We ran PBEsol ΔSCF on HSE06 geometries on an O atom (bonded to 2 Si at 1.64 to 1.65 Å with an angle of 157°; 2.6 Å from the defect's centre; 2.2 Å into the amorphous SiO2 from the interface) at an O vacancy (charge 0; 3.0 Å into the amorphous SiO2 from the interface) in a stack of Si0.5Ge0.5(001)/SiO2 heterostructure with the Si0.5Ge0.5 epitaxially strained to Si (remark: atoms' shifts narrowly missed their lab check; one small model of the interface; the alloy is an ordered stand-in) and found that its O 1s binding energy shift relative to the average inside the defect-free amorphous SiO2 is -0.43 eV, its O 1s binding energy shift due to initial-state effects, relative to the line averaged over the interior of the amorphous SiO2 before the defect is introduced is 0.12 eV and its screening contribution to the O 1s binding-energy shift with respect to the average inside the a-SiO2 without the defect is -0.55 eV.

We ran HSE06 ΔSCF on r2SCAN geometries on an O atom (neighbours Ga at 1.88 Å (which has 5 O), Ga at 2.01 Å (6 O), In at 2.17 Å (6 O), In at 2.34 Å (6 O); 2.69 Å from the defect) at an O vacancy (charge +2; the missing O was bonded to 1 In and 2 Ga; nearest metals Ga at 2.1 Å, In at 2.1 Å, Ga at 2.2 Å, Ga at 2.6 Å and Ga at 3.4 Å) in amorphous oxide of In and Ga in the atomic ratio 1:2 (remark: not checked against measurements; a learned potential made the glass; without the cell's charged background, about 0.2 eV higher per unit of positive charge) and found that its ΔE_B(O 1s) with respect to the pristine-film O average is 0.27 eV.

We ran HSE06 ΔSCF on r2SCAN+rVV10 geometries on an O atom (bonded to O, and to Ge of the surface; one of 2 alike) of intact adsorbed O2 on bare Ge(100) in the p(2×2) buckled-dimer reconstruction (areal coverage of 0.78 per square nanometer) (remark: not checked against measurements; at best metastable, as a reacted form is lower; less sure, as electrons probably drifted into a level that the hole pulls down) and found that its XPS chemical shift of O 1s vs. O bonded to 2 H in H2O(g) is -4.25 eV.

We ran PBEsol ΔSCF on r2SCAN+rVV10 geometries on an O atom (bonded to C, and to La of the surface; accepting an H bond from O) of intact adsorbed HCOOH on hydroxylated hexagonal La2O3(0001) surface at a coverage of 10.0 OH nm⁻² (areal coverage of 0.83 per square nanometer) (remark: not checked against measurements; one of several forms of this termination; the surface is metastable, as it has a lower form; at best metastable, as a reacted form is lower; a bond of the surface opens; a little less sure, as it converged slowly) and found that its O 1s binding energy shift relative to O bonded to C in gas-phase HCOOH is -4.42 eV.

When a hydroxyl's O at interstitial H (charge +1) in amorphous phase of In-Ga-Zn-O with 1:3:2 cation stoichiometry is calculated with HSE06 ΔSCF on r2SCAN geometries (remark: a learned potential made the glass; without the cell's charged background, about 0.2 eV higher per unit of positive charge; some sites include a lasting rearrangement of the glass), the average O 1s binding energy shift of 35 sites with respect to the O average in the defect-free film is 1.45 eV, the E_b(O 1s, lowest of 35 sites) − E_b(O 1s, defect-free film mean) is 0.53 eV, the O 1s chemical shift with respect to the average O 1s binding energy in the defect-free film, highest of 35 sites is 2.35 eV, the average O 1s binding energy shift of the 3 O atoms coordinated by 2 Ga, with respect to the O average in the defect-free film is 1.87 eV, the mean O 1s binding-energy shift of the 5 sites coordinated by 1 Ga and 1 Zn, referenced to the mean for O in the defect-free film is 1.40 eV and the mean O 1s binding-energy shift of the 3 sites coordinated by 1 Ga and 2 Zn, referenced to the mean for O in the defect-free film is 1.84 eV.

We ran r2SCAN ΔSCF on HSE06 geometries on an O atom (bonded to 2 Hf at 2.00 to 2.01 Å and 1 La at 2.32 Å; 4.9 Å from the defect's centre; 2.3 Å into the amorphous HfO2 from the SiO2/HfO2 interface nearest the channel's upper face) at an O vacancy with added H (charge +1; at the SiO2/HfO2 interface nearest the channel's upper face) in a stack of Si(001) channel with La-doped HfO2/SiO2 as gate dielectric (remark: atoms' shifts narrowly missed their lab check; one small model of the interface; includes a wider rearrangement of the stack; atoms move off their sites) and found that its ΔBE (O 1s, same atom, with defect minus without) is 0.06 eV.

When an O atom (bonded to C and Hf, and to Si of the surface) of intact adsorbed Hf(OMe)4 on a-SiO2 with F coverage of 4.1 nm⁻² (areal coverage of 0.69 per square nanometer) is calculated with r2SCAN ΔSCF on r2SCAN+rVV10 geometries (remark: not checked against measurements; one small patch, and a learned potential made the glass; the surface is metastable, as it has a lower form; at best metastable, as a reacted form is lower), the O 1s CLS vs. the central O of C–O–Hf in gaseous Hf(OMe)4 is 2.13 eV, the initial-state part of the O 1s shift (relative to O bonded to C and Hf in gaseous Hf(OMe)4) is 2.63 eV and the final-state (screening) part of the O 1s shift (relative to O bonded to C and Hf in gaseous Hf(OMe)4) is -0.50 eV.

When the complex formed by tin replacing hafnium and tin replacing hafnium in monoclinic hafnium dioxide (charge -2, atom: O with 2 Sn at 1.98 to 2.17 Å and 1 Hf at 2.06 Å, 2.0 Å from the defect) is calculated with r2SCAN ΔSCF (remark: such values missed their lab check), the O 1s binding energy shift with respect to the corresponding site in the pristine bulk is -0.59 eV, the O 1s XPS chemical shift vs. the mean of all oxygen sites in the defect-free crystal is -0.83 eV, the initial-state contribution to the O 1s core-level shift relative to the same site in the perfect crystal is -0.38 eV and the final-state contribution to the O 1s core-level shift relative to the same site in the perfect crystal is -0.21 eV.